First-principles data

tetragonal BaPtZn3 (space group I4mm), (100) surface, 8.8 Å thick film | HSE06 hybrid DFT (remark: doubtful: the cells may differ in a second way, such as a distortion that only some of them made, so their differences needn't come from the stated change) | near-Fermi-level density of states (DOS, window half-width ≈ 0.2 eV): 0.389 states/eV per atom